Computed values

Compound & Symmetry & Case & Theory & Remark & Surface formation energy [J/m2] \\
\hline
MnP-type PtGe & Pnma & (001) surface, 9.1 Å film & MACE-MPA-0 (machine-learned potential) & - & 0.94 \\
Ta2AsP & P-6m2 & (11-20) facet, 6.7 Å film & GGA-PBE & - & 2.15 \\
Nb2CN & Imm2 & (100) facet, 4.5 Å film & GGA-PBEsol & doubtful: it includes the strain energy of another functional's geometry & 3.14 \\
Cu2Ru & I4/mmm & (001) facet, 11.6 Å film & GGA-PBEsol & doubtful: it includes the strain energy of another functional's geometry & 1.91 \\